Calculated properties

compound  space group  case  method  remark  result  measured
PbBi2TiO6  R3  -1% biaxial strain in the (0001) plane  PBEsol  -  lowest q = 0 optical phonon frequency ν_opt (minus sign if imaginary) 75.02 cm-1; mean electronic dielectric constant ε_∞ 7.622; direction-averaged n(0) 2.761; Δn (n_e − n_o) -0.203  -
N3 Ti2 Zr1  P-3m1  pressurized to 7.5 GPa  PET-OMat-S (machine-learned potential)  -  lowest q = 0 optical phonon frequency ν_opt (minus sign if imaginary) 155.5 cm-1  -
Sr2ZrTiO6  Fm-3m  -  PBEsol  without LO-TO splitting  highest optical phonon frequency at Γ 845 cm-1  -
O3 Pb1 Zr1  Pm-3m  constrained to the PbTiO3 lattice  vdW-DF  -  Voigt–Reuss–Hill shear modulus 112.8 GPa; E_VRH 298.7 GPa; c11 531.6 GPa; c12 158.2 GPa; c44 79.53 GPa  unstrained O3 Pb1 Zr1 (cubic perovskite, Pm-3m): C11 = 180.3 GPa (single crystal, paraelectric phase, softened close to the antiferroelectric transition temperature, Brillouin light scattering), C44 = 71.3 GPa (single crystal, paraelectric phase, about 151 K above the antiferroelectric transition, Brillouin light scattering)
Hf1 Mo1 Te4  P-6m2  constrained to the MoReTe4 lattice  r²SCAN+rVV10  -  density of states within about 0.2 eV of the Fermi energy 0.279 states/eV per atom  -
Co1 Fe1 Ni1 Pt1  Pmmm  (010) plane strained biaxially by +1.6%  PBEsol  -  lattice constant a 3.641 Å; b-axis length 3.539 Å; c-axis lattice parameter 3.744 Å; ρ_calc 12.69 g/cm^3; mean nearest-neighbour distance 2.539 Å; shortest center-to-vertex distance in the Co coordination polyhedron 2.539 Å  -
TaVSe5  Pm  +2% biaxial strain in the (001) plane, other dimensions held  PBE+D3(BJ)  -  energy relative to the unstrained structure 2.374 meV atom⁻¹; mean in-plane stress (negative in compression) 0.703 GPa  -
Fe1 Ni2 O3  P-3m1  -  PBEsol  not the ground state; doubtful  density of states within about 0.2 eV of the Fermi energy 0.998 states/eV per atom; electron spin polarization in an energy window around E_F -36.63 %  -
Ge1 O8 Si3  C2  -  PBE0@PBE  -  calculated direct gap E_g,dir 7.516 eV  -
Ag1 As2 Cu1 S2  Pmn21  (001) plane strained biaxially by +0.5%  LDA  -  density of states within about 0.4 eV of the Fermi energy 0.090 states/eV per atom  -
TiBiSc2O6  R32  at 6 GPa  PBE  -  highest spin magnetic moment among all atomic sites 0.287 μ_B  -
Ca6 Mg1 Tl1  R-3m  (0001) plane strained biaxially by +3%  rev-vdW-DF2  -  density of states within about 0.2 eV of the Fermi energy 0.826 states/eV per atom  -